Computed values

DFT (PBEsol) gives an intermetallic Mo2CoNi(100) slab (I4/mmm) (3.7 Å thick layer) a net magnetic moment of 0.00 μB per atom. HSE06 hybrid DFT gives an intermetallic Ru5RhPt2(11-20) slab (P3m1) (6.8 Å thick layer) a calculated band gap of 0.00 eV. DFT-LDA predicts that TlSnCl3 (thallium tin chloride) (R3c) has a calculated widest gap near the Fermi level of 2.630 eV and a calculated gap between filled and empty levels of 2.630 eV. PET-OMat-S (machine-learned potential) gives Li substituting for Zn in a sheet of ZnIn2Se4 (1 in 4) a substitution energy of 0.29 eV. r2SCAN meta-GGA gives intermetallic Y4CoNi2Ga (Pmm2) a density of states within about 0.4 eV of the Fermi level of 0.831 states/eV per atom and an energy of mixing from Y4Co3Ga and Y4Ni3Ga in the Pmm2 structure of 25.89 meV/atom. r2SCAN+D4 predicts that CaMg5P4 (calcium magnesium phosphide) (P-3m1) (remark: doubtful: it includes the strain energy of another functional's geometry) has a formation energy of -0.97 eV per atom. PBE0 gives ordered In0.2Al0.8P (I-4) a calculated widest gap near the Fermi level of 3.026 eV and a calculated gap between filled and empty levels of 3.026 eV. DFT-LDA gives the neutral tungsten vacancy in ordered W0.5Mo0.5O2 (P-6m2) (referenced to the elemental phases, 24 atoms per supercell, biaxial ε∥ = +2% in (0001)) (remark: doubtful: it includes the strain energy of another functional's geometry) a formation energy of 5.50 eV. r2SCAN meta-GGA gives substitutional bismuth in body-centered cubic V (1/32 substitution) a lattice constant a of 3.007 Å, a mean distance from the doped site to its 8 nearest neighbours of 2.758 Å and a change in volume per atom of 2.444 %. DFT (PBEsol) predicts that neutral antisite gold on the tin sublattice in intermetallic U3Au3Sn4 (I-43d) (calculated in a cell of 40 atoms) (remark: not the ground state) has a mean outward shift of the defect site's first shell of neighbours of 0.003 Å and a largest shift of a host atom of 0.029 Å. HSE06 hybrid DFT predicts that a neutral In-on-P antisite (site 2 of 3) in In2PSb (Pm) (24-atom cell, from the pure elements) (remark: doubtful: it includes the strain energy of another functional's geometry) has a formation energy of 2.20 eV. r2SCAN+rVV10 gives carbon replacing boron (3-fold site) in YNiB4 (yttrium nickel boride) (I4/mmm) (1/16 substitution) a substitution energy of 0.86 eV. HSE06 hybrid DFT predicts that a Ba4P2O(110) slab (Cmce) (16.2 Å thick layer) has an ionization potential of 2.81 eV. r2SCAN+D3(BJ) predicts that an intermetallic Sc6Cu5Zn(010) slab (Cmmm) (20.5 Å thick layer) has a work function of 3.62 eV. r2SCAN meta-GGA gives γ''-FeN (remark: doubtful: two programs disagree under PBEsol) a density of 6.226 g/cm³. HSE06 hybrid DFT gives an intermetallic PdAu2Zn2(0001) slab (R-3m) (9.5 Å thick layer) (remark: doubtful) a work function of 4.44 eV. r2SCAN+D3(BJ) gives ordered TiTe1.5Se1.5 (Pm) a formation energy of -0.77 eV per atom. r2SCAN meta-GGA predicts that Rb4IrO4 (rubidium iridium oxide) (C2/m) has a lattice constant a of 9.690 Å, a lattice constant b of 6.520 Å and a lattice constant c of 6.382 Å. HSE06+D3 gives an isolated sheet of MoSSe (Pmma) (number of layers: 2) a calculated smallest direct gap of 2.021 eV. rev-vdW-DF2 gives the (10-11) surface of IrPd2Sn4 (R-3m) (10.8 Å film) a density of states within about 0.2 eV of the Fermi level of 0.516 states/eV per atom. HSE03 gives platinum replacing germanium in Cr3Ge (chromium germanide) (Pm-3n) (1/8 substitution) a density of states within about 0.4 eV of the Fermi level of 0.577 states/eV per atom. HSE06 hybrid DFT predicts that a (001) slab of Sr3In2P4 (strontium indium phosphide) (Pnnm) (6.4 Å thick layer) has a calculated smallest direct gap of 0.612 eV. r2SCAN meta-GGA gives CuTiGe (copper titanium germanide) (I4/mmm) a formation energy of -0.49 eV per atom. vdW-DF2 predicts that a (100) surface slab of intermetallic Ca2AgIn (roughly 10 Å in thickness, a {110} face of the cubic parent, outermost calcium substituted with lanthanum) (remark: doubtful) has a density of states within about 0.2 eV of the Fermi level of 0.779 states/eV per atom. PET-OMat-S (machine-learned potential) gives Sb substituting for Sn (site 1 of 2) in Ba2AuSn3 (Fmmm) (1 in 12) a substitution energy of -0.19 eV. r2SCAN meta-GGA gives ordered MnRuRhSi0.25Ge0.75 (P-43m) a calculated band gap of 0.00 eV. r2SCAN+rVV10 gives Ni6AlCu (C2/m) a density of states within about 0.4 eV of the Fermi level of 0.879 states/eV per atom, a spin polarisation near the Fermi level of -60.19 % and a largest spin moment on one atom of 0.662 μB. r2SCAN+D3(BJ) gives Ca2CuO3 (calcium copper oxide) (Immm) a density of states within about 0.4 eV of the Fermi level of 0.125 states/eV per atom. r2SCAN meta-GGA predicts that intermetallic Ba2GaSn6 (Fm-3m) has a density of states within about 0.4 eV of the Fermi level of 0.464 states/eV per atom. HSE06 hybrid DFT gives Sr2AcYO4I2 (Amm2) a formation energy of -2.95 eV per atom. HSE06 hybrid DFT gives the neutral titanium vacancy (next to 4 C and 2 O) in Ti4C3O (Cmmm) (32-atom host supercell, chemical potentials taken from the elemental phases) (remark: doubtful: it includes the strain energy of another functional's geometry) a formation energy of 5.05 eV. Stillinger-Weber (force field) gives ZnCd3SSeTe2 (Pm) a volume of 28.5 Å³ per atom.